crystal	symmetry	functional	remark	ΔE for release of solid I [eV per I atom]
SnCs2I4	Cmce, no. 64	r2SCAN+rVV10	the crystal is unstable	0.77